At the revPBE level, yttrium chromite (space group R3c) (remark: doubtful) shows a me* of 1.12 m0.
According to DFT (PBE), Sn₂ZrGeSi₂N₈ (space group Pm) (under uniaxial strain of -4.5% in the [001] direction) has a cell parameter a of 8.394 Å, a lattice constant b of 3.210 Å, a unit-cell parameter c of 8.084 Å, a mass per unit volume of 4.881 g/cm3, a ⟨dNN⟩ of 1.853 Å and a distance from germanium to the closest atom in its first coordination shell of 1.839 Å.
According to PET-MAD-S 1.6+D3(BJ) (machine-learned potential), ordered In₀.₇₅Ga₀.₂₅Te (space group Pm) (remark: without LO-TO splitting) has a top zone-centre optical mode of 240 cm-1.
According to SevenNet-l3i5 (machine-learned potential), Ru₂Ca₃ (space group P4₁32) has a min. optical phonon freq. at Γ (imag. as negative) of -56.83 cm-1.
At the PW91 level, bismuth fluoride (space group Pm-3m) shows a reciprocal of the direction-averaged inverse hole effective mass of 0.276 m0.
At the DFT (PBEsol) level, ordered Hf₀.₂₅Ti₀.₇₅O₂ (space group P2/m) ((001) in-plane biaxial strain of -1.5%) shows a reciprocal of the direction-averaged inverse hole effective mass of 2.995 m0, a strain energy per atom of 4.929 meV/atom and an avg. in-plane stress (+ = tension) of -4.636 GPa.
According to DFT (PBE), ordered HfS₀.₂₅Se₁.₂₅Te₀.₅ (space group Pm) has a N(E) within ~0.4 eV of EF of 0.386 states/eV per atom.
According to DFT (PBEsol), HfZrTa2O8 (space group Pm) (-4.5% uniaxial strain along [100]) has an average volume per atom of 10.7 Å3/atom.
According to r2SCAN meta-GGA, Tl₃Au (space group Pm-3n) has a heat of formation of 0.06 eV atom⁻¹.
At the mBJ level, HfSn3O8 (space group C222) (-1.5% biaxial strain in the (001) plane) shows a calculated lowest direct band-gap energy E_dir of 4.532 eV.
At the DFT (PBE) level, ordered GeS₁.₇₅Se₀.₂₅ (space group R3m) shows a bulk modulus B0 of 49 GPa.
According to DFT (PBE), Sn₂PbBaO₆ (space group P4/mmm) has a me* of 0.20 m0.